Calculated properties

HSE run on Ni1 Pd1 Si1 Y2 (Cm, No. 8) (remark: doubtful: it includes the strain energy of another functional's geometry) finished: mixing enthalpy with respect to Immm Y2Ni2Si and Immm Y2Pd2Si = 0.450 meV/atom